Y6CP2S3 (C2/m), +3% shear strain between [100] and [010] by r²SCAN => density of states within about 0.4 eV of the Fermi level 0.250 states/eV per atom, energy relative to the unstrained cell 3.324 meV/atom, shear stress 1.678 GPa
Sr2ZrPdO6 (Fm-3m) by PBEsol => bulk modulus 170 GPa